Simulation summary

formula  space group  system  method  E_surf [J m⁻²]
Sr8Al7  P213  (100) surface  r²SCAN  0.59
AlGaSc2 (110) surface  #225  -  GGA-PBEsol  1.30
Ir2Mg4B3 (100) surface  #12  -  r²SCAN  1.32
NdFeRu  Imma  (101) surface  r²SCAN+rVV10  1.73